{"formula": "Nb2SiSb3", "sg": "P-4m2", "xc": "HISS+SOC", "D(E) averaged from about 0.2 eV below to about 0.2 eV above EF [states/eV per atom]": 0.223}
{"formula": "Ga3AlN3As", "sg": "P3m1", "xc": "DFT (r2SCAN)", "atomic volume [Å³ per atom]": 13.5}
{"formula": "CrTiSiC3", "sg": "P3m1", "xc": "DFT-PBEsol", "elastic stiffness constant C13 [GPa]": 115.4, "elastic stiffness constant C33 [GPa]": 341.3, "elastic stiffness constant C44 [GPa]": 5.42, "highest spin moment of any atom [μ_B]": 1.378, "νH": 0.411}
{"formula": "SiSO", "sg": "I212121", "xc": "DFT (r2SCAN)", "average bond length from O to its 2 closest atoms [angstrom]": 1.635}
{"formula": "Pt2Si (diplatinum silicide)", "sg": "Immm", "xc": "HISS", "calculated energy band gap [eV]": 0.00}
{"formula": "TiVBr6", "sg": "P-31m", "case": "lattice fixed to that of HfVBr6", "xc": "DFT (LDA)", "net magnetic moment μ [μ_B/atom]": 0.00}
{"formula": "LiTaOsSi", "sg": "F-43m", "xc": "DFT (r2SCAN)", "mh* (harmonic average over directions) [m0]": 0.492}
{"formula": "TiNbCu2", "sg": "P4/mmm", "xc": "DFT-PBEsol", "lowest zone-center optical phonon frequency (negative if imaginary) [cm^-1]": 89.49, "phonon-induced electrical resistivity parallel to the basal plane at 300 K [μΩ·cm]": 18.08, "300 K lattice-scattering resistivity along c [μΩ·cm]": 26.66, "λep": 0.797, "electronic mean free path ℓ at 300 K [nm]": 3.714}
{"formula": "LuTaO4 (lutetium tantalate)", "sg": "C2/m", "xc": "DFT-PBEsol", "ΔEf [eV per atom]": -3.23}
{"formula": "BaRu2C2", "sg": "I4/mmm", "xc": "AM05", "atomic volume [Å³ per atom]": 16.1}
{"formula": "ZnScSe2", "sg": "R-3m", "case": "lattice fixed to that of MgScSe2", "xc": "DFT-PBEsol", "ab-plane ρ × λ [10⁻¹⁶ Ω m²]": 26.21, "ρλ along the c-axis [10⁻¹⁶ Ω m²]": 14.90}
{"formula": "GaSeCl", "sg": "P21/m", "case": "lattice fixed to that of GaSCl", "xc": "rVV10", "lowest zone-center optical phonon frequency (negative if imaginary) [cm^-1]": 62.00}